Calculated properties

| Compound | System | Method | Remark | Result |
|---|---|---|---|---|
| clean (110) facet of Mo | reaction Mo(NtBu)2(NMe2)2 → Mo(NtBu)2(NMe2)* + NMe2* (Mo(NtBu)2(NMe2)2 = bis(tert-butylimido)bis(dimethylamido)molybdenum) at a full inhibitor layer of ethanol (bound by EtOH → C2H5O* + ½ H2; 5.9 per nm²), 1.54 nm² periodic slab model | optB88-vdW//r²SCAN+rVV10 | not checked against measurements; a product has no bond to the surface, and might desorb; the inhibitors move aside, over an unknown barrier | reaction energy to the adsorbed products, relative to the separated reactants 0.64 eV |
| amorphous Ga-Zn oxide (Ga:Zn = 2:1) | Ga atom (bonded to 4 O; 3.57 Å from the defect) at interstitial H (charge +1; as a hydroxyl; nearest metals Ga at 2.2 Å, Ga at 2.3 Å, Ga at 2.6 Å, Ga at 2.8 Å and Ga at 3.4 Å) | r2SCAN meta-GGA | not checked against measurements; a learned potential made the glass; without the cell's charged background, about 0.2 eV higher per unit of positive charge; with the core hole its sign may differ | Ga 1s XPS binding energy shift (initial-state approximation) referenced to the mean of all Ga sites in the defect-free film -0.12 eV; Ga 1s BE shift (initial state only, same atom, defective minus pristine) -0.11 eV |